ZrTi6Sn4 (space group R-3m) was studied in DFT-PBEsol, where its DOS near EF (about ±0.4 eV) equals 1.042 states/eV per atom.
Ca3Sr3As4N2 (space group P-62m) was studied in PET-OMAD-S+D3(BJ) (machine-learned potential), where its formation enthalpy equals -0.9 eV atom⁻¹.
Within rev-vdW-DF2, O (space group I4/mmm) (at 4 GPa, started as I4/mmm) is found to have an atomic volume of 10 Å³ per atom.
Within DFT-PBEsol, CoCd6 (space group R-3) is found to have a bulk modulus K of 80 GPa.
Within MGGAC, SnFe2La (space group P63/mmc) (on the lattice of LaFe2Ge) is found to have a DOS near EF (about ±0.2 eV) of 0.866 states/eV per atom, a spin polarization ratio near the Fermi energy of -35.13 % and a maximum atom-resolved spin moment of 2.221 μ_B.
Sn2ZrS4Se2 (space group C2/m) (-1.5% biaxial strain in the (001) plane) was studied in optB88-vdW, where its atomic volume equals 24 Å³ per atom.
Within TM, In4Al2N3As3 (space group P3m1) (remark: doubtful: it includes the strain energy of another functional's geometry) is found to have a formation enthalpy of 0.0 eV atom⁻¹.
Within DFT-PBEsol, CrTa2HfC4 (space group C2/m) is found to have a DOS near EF (about ±0.2 eV) of 0.311 states/eV per atom, a spin polarization ratio near the Fermi energy of 2.15 % and a maximum atom-resolved spin moment of 1.826 μ_B.